First-principles data

[DFT-PBE] Ba₂RuVO₆ (P4/mmm): magnetic moment = 0.15 μB per atom
[PBE+U] EuRhBC (P4₁): magnetic moment = 1.73 μB per atom
[DFT-PBEsol] CrN (I4/mmm), at 5 GPa: magnetic moment = 0.00 μB per atom
[DFT-PBE] CuMnO2 (P-1), at 4.5 GPa: magnetic moment = 0.00 μB per atom